{"formula": "In2GaAlSb4", "sg": "P-4m2", "case": "+2.4% biaxial strain in the (001) plane, other dimensions held", "xc": "DFT-PBEsol", "mean nearest-neighbour (NN) spacing [Å]": 2.755, "minimum first-shell coordination distance d_min of In [Å]": 2.842, "longest In bond length in the first coordination shell [Å]": 2.846}